Simulation summary

r²SCAN run on zinc on the indium site with added hydrogen near the interface of a-HfO2 on a-In2O3, 3.1 Å into the amorphous In2O3 from interface 1 (remark: one site in one model; the glass itself may hold the carrier; involves a charge at which the stack's own anions bond to each other; its depth differs with its charge; the same calculation in HSE06 missed its lab check) finished: ε(+2/0) − E_VBM, a-In2O3 = 0.48 eV